Calculated properties

alpha-Al2O3 [R-3c], Hf on Al's site next to La on Al's site, charge 0, spin 1/2, about C3 symmetry, nucleus: O with 3 Al at 1.80 to 1.94 Å and 1 La at 2.16 Å, 4.05 Å from the atom with the most spin, mean of 3 alike by r²SCAN on HSE06 geometries (remark: in a test radical the isotropic part was over 25% off the all-electron value) -> isotropic ¹⁷O hyperfine coupling a -2.75 MHz, axial ¹⁷O hyperfine coupling b (A∥ = a + 2b) -0.70 MHz
HfO2 [Pca21], C on O's site next to a vacancy of O, charge +1, spin 1/2, on the O site with 4 Hf at a mean 2.18 Å and the O site with 4 Hf at a mean 2.18 Å, about C1 symmetry, nucleus: O with 3 Hf at 2.03 to 2.13 Å, 2.78 Å from the atom with the most spin by PBEsol on HSE06 geometries (remark: this charge is never the stable one; the electron may be partly the host's own) -> isotropic ¹⁷O hyperfine coupling a -9.36 MHz, axial ¹⁷O hyperfine coupling b (A∥ = a + 2b) -7.47 MHz, quadrupole coupling eQVzz/h of ¹⁷O 1.16 MHz, net spin on the atom (in its Voronoi cell) 0.052 electrons